α-Al2O3 in R-3c, C on O's site next to a vacancy of O, charge -1, spin 1/2, about C1 symmetry, nucleus: Al with 5 O at 1.85 to 1.99 Å, 3.27 Å from the atom with the most spin / hybrid DFT (HSE06) (remark: the isotropic part lacks core polarization) / aluminum-27 A-tensor principal value closest to zero: 194 MHz / intermediate-magnitude principal component of A(²⁷Al): 194 MHz / largest-magnitude principal value of the ²⁷Al hyperfine tensor: 230 MHz